Calculated properties

## AuGaAl [F-43m]
PBE results
energy of formation: -0.35 eV per atom

## orthorhombic SnSi2O6 [C222, orthorhombic]
r2SCAN results
density: 3.101 g/cm³
mean distance to the nearest neighbour: 1.645 Å
lattice constant a: 5.188 Å
lattice constant b: 9.539 Å
lattice constant c: 5.863 Å
mean distance from the Sn site to its 4 nearest neighbours: 1.921 Å

## ZrTa2C3 [C2/m]
PBEsol results
density of states within about 0.4 eV of the Fermi level: 0.284 states/eV per atom
energy relative to the P21/m order: 1.687 meV/atom

## tetragonal YPaO4 [I41/amd, tetragonal], (001) plane strained biaxially by +4.5%, remaining dimensions unchanged
r2SCAN+D3(BJ) results
remark: without LO-TO splitting
top optical phonon: 617 cm⁻¹

## cubic Y3TlP4 [Pm-3m, cubic]
PET-MAD-S 1.6 (machine-learned potential) results
longitudinal speed of sound in a polycrystal: 4.955 km/s
transverse speed of sound in a polycrystal: 2.766 km/s
elastic Debye temperature: 321.1 K

## tetragonal CaMoO2S [P4/mmm, tetragonal]
PBEsol results
energy of formation: -1.91 eV per atom

## rhombohedral Sc4YN5 [R-3m, rhombohedral]
PBEsol results
shear modulus (Hill average): 152.6 GPa
Young's modulus (Hill average): 365.5 GPa
elastic constant C11: 401.9 GPa
elastic constant C12: 101.3 GPa
elastic constant C13: 97.18 GPa
elastic constant C33: 415.5 GPa

## double perovskite cesium sodium yttrium chloride
PBEsol results
calculated band gap: 5.04 eV

## monoclinic TlNaH2O2 [Pm, monoclinic]
HSE06@PBE results
calculated smallest direct gap: 3.160 eV

## MoSiC2 [P3m1], +0.8% biaxial strain in the (0001) plane
LDA results
mean Fermi velocity: 3.513 10⁵ m/s

## Mo3SnS5Se3 [P3m1], -1% uniaxial strain along [11-20]
PBE+D3(BJ) results
volume: 19.1 Å³ per atom

## Ga5BAs6 [Pmm2]
revPBE+D3 results
remark: doubtful: it includes the strain energy of another functional's geometry
energy of formation: -0.25 eV per atom

## monoclinic Zn2GeSiN4 [P21, monoclinic], biaxial ε_∥ = +1.5%, (100) plane
PBE results
volume: 11.4 Å³ per atom

## spinel cobalt gallate
HSE06 results
remark: not the ground state
calculated band gap: 3.32 eV
experiment: optical gap = 3.55 eV (spinel, single crystal, ellipsometry)

## MnS [R-3m], -1.6% biaxial strain in the (0001) plane
PBEsol results
largest spin moment on one atom: 4.005 μB
energy relative to the unstrained cell: 3.848 meV/atom
mean in-plane stress, positive in tension: -2.287 GPa
experiment: unstrained MnS (α, Fm-3m): ordered moment = 5 μB (for Mn, low temperature, neutron diffraction)

## rhombohedral ordered In1.5Ga0.5O3 [R3, rhombohedral]
LDA results
calculated smallest direct gap: 1.457 eV